Calculated properties

W2MoSi6 (C2/m, no. 12), (1 1 0) slab, 8.5 Å thick film by r²SCAN → average DOS within approximately ±0.2 eV of the Fermi level 0.331 states/eV per atom
sellaite (magnesium fluoride) by r²SCAN → ⟨ε∞⟩ 1.951, orientationally averaged refractive index in the long-wavelength limit 1.397, signed birefringence (nε − nω) 0.013 [measured: electronic permittivity = 1.9 (rutile), refractive index = 1.38 (at 500 nm), size of the birefringence = 0.012 (single crystal, green light, optically positive)]
Ca3NbO4 (Pm-3m, no. 221), Mg incorporated on the Ca sublattice (Mg_Ca), site fraction 1/12 by r2SCAN+SOC → average DOS within approximately ±0.4 eV of the Fermi level 0.393 states/eV per atom
Hf3CN2 (P-3m1, no. 164), neutral Hf-site vacancy (V_Hf) (next to 3 C and 3 N), biaxially strained by +0.8% in the (0001) plane ({111} in cubic notation), cell of 24 atoms, elemental reference states by GGA-PBE → formation energy E_f 4.31 eV
Hf3SnSi2Ge2O16 (Pmm2, no. 25) by MACE-MPA-0 (machine-learned potential) → polycrystalline transverse sound velocity 3.947 km s⁻¹, θD from elastic constants 594.4 K
Hf2ZrSe6 (C2/m, no. 12), neutral Hf-site vacancy (V_Hf), 27-site supercell by PBE+D3(BJ) (remark: doubtful: the cell, or its vacuum, may be too small for this result) → total magnetization of the cell 0.388 μ_B, largest single-site spin moment (m_max) 0.046 μ_B
silicon-XII, (11-20) slab, H-terminated 16.5 Å slab by AM05 → calculated band gap Eg 0.24 eV [measured: bulk Si (diamond structure, Fd-3m): band gap = 1.12 eV]
TaNbC2, (10-10)-oriented slab, ~8 Å thick by GGA-PBEsol → work function Φ 4.67 eV
B6P (boron subphosphide) (R-3m, no. 166), neutral P-site vacancy (V_P), P-rich limit, 28-atom supercell by GGA-PBE → formation energy E_f 6.34 eV
Co3Zn2 (P3m1, no. 156) by GGA-PBEsol → cell length a 2.537 Å, lattice parameter c 20.47 Å
wurtzite MgO (P63mc) by HSE06@PBE → calculated minimum vertical band gap 5.147 eV [measured: MgO (Fm-3m): band gap = 7.8 eV (direct)]
Ga4AlSb5 (Imm2, no. 44), (1 0 0) slab, 4.3 Å thick film by r²SCAN → surface energy γ 0.48 J/m²
TiSi (titanium monosilicide) (Fm-3m, no. 225), (1 1 0) slab, 7.1 Å thick film by GGA-PBEsol → work function Φ 4.51 eV
Mg4SSe3 (P-6m2, no. 187), (11-20) slab, 8.9 Å thick film by r²SCAN → calculated minimum vertical band gap 2.918 eV
Ge2ZrTiO8 (C222), neutral O interstitial, 36-atom cell by GGA-PBEsol → maximum host-atom displacement 0.247 Å
MgZnSSe (Pmm2, no. 25), As incorporated on the Se sublattice (As_Se), 12.5% As substitution by GGA-PBE → total magnetization of the cell 0.998 μ_B, largest single-site spin moment (m_max) 0.300 μ_B